DFT results

VTeSe₄ in P1̄ by r²SCAN+rVV10 -> DOS(EF) 0.21 per eV per atom
CeAm₂N₃ in Immm by r2SCAN -> avg. Im ε_inter for λ from 800 to 2500 nm 18
C15H15F3N4O2 in P-1 by r²SCAN + SOC -> magnitude of the valence-band spin splitting 0.00 meV, k-linear spin-splitting coefficient of the valence band 0.00 eV Å, conduction-electron spin splitting 0.00 meV, CB spin-splitting coefficient α 0.00 eV Å
RaCa₂In₆O₁₂ in P6̄ by r2SCAN -> distance to the convex hull 0.0 meV per atom, E_coh per atom 4.79 eV atom⁻¹, D_calc 7.06 g/cm3, E_form (SOC) -2.212 eV atom⁻¹